* rutile-type ZrO2 (space group P42/mnm), (001) surface, 4.8 Å film: GGA-PBE (remark: doubtful: it includes the strain energy of another functional's geometry) surface energy 2.05 J/m2; vs expt.: ZrO2 (amorphous): mean surface energy = 0.5 J/m² (surface in air, drop solution calorimetry)
* NiCu5 (space group #12), (010) surface, film thickness 5.4 Å: EAM (force field) surface energy 1.59 J/m2
* L10 TiGa (space group P4/mmm), (110) surface, 15.7 Å film: revPBE (remark: doubtful: it includes the strain energy of another functional's geometry) surface energy 1.27 J/m2
* perovskite YTiO3 (space group Pnma), (001) surface, 7.8 Å film: LDA surface energy 1.59 J/m2
* BaAl2Te4 (space group #97), (100) surface, film thickness 4.2 Å: PET-MAD-S 1.6+D3(BJ) (machine-learned potential) surface energy 0.31 J/m2
* InGa2N3 (space group #36), (100) surface, film thickness 5.0 Å: PET-OMAD-S+D3(BJ) (machine-learned potential) surface energy 2.15 J/m2
* β-elemental tin (space group #141), (001) surface, film thickness 12.1 Å: MACE-MPA-0 (machine-learned potential) surface energy 0.42 J/m2; vs expt.: Sn (I41/amd): mean surface energy = 0.685 J/m² (at the melting point)
* indium monochloride (InCl) (space group #63), (100) surface, film thickness 8.6 Å: LDA (remark: doubtful: it includes the strain energy of another functional's geometry) surface energy 0.23 J/m2